Calculations on V_O + F near the interface of a-HfO2 on a-In3GaZn2O8 (0.5 angstroms inside the In3GaZn2O8 (amorphous) from interface 2) with DFT-r2SCAN (remark: one site in one model; shallow levels aren't counted) yield a stable charge across the gap of amorphous In3GaZn2O8 of 1 e.

Calculations on an O vacancy with added H and F near the interface of amorphous Al2O3 on amorphous In3GaZn2O8 (0.4 angstroms inside the Al2O3 (amorphous) from interface 1) with DFT-HSE06 (remark: one site in one model; shallow levels aren't counted) yield a stable charge across the gap of amorphous In3GaZn2O8 of 2 e.